compound	symmetry	functional	remark	formation energy [eV/atom]	measured
rock-salt SnSe	Fm-3m	SevenNet-l3i5 (machine-learned potential)	-	-0.43	SnSe (Pnma): formation enthalpy = -21.5 kcal/mol (298 K)
CdCoO2	R-3m	GGA-PBEsol	-	-0.73	-
ZrSiC2	R3m	DFT-LDA	doubtful: it includes the strain energy of another functional's geometry	0.04	-
Th3ScAs4	Pm-3m	r²SCAN	-	-1.55	-